Simulation summary

- ScNbO4 [P-4m2]: r²SCAN volume 11 Å^3/atom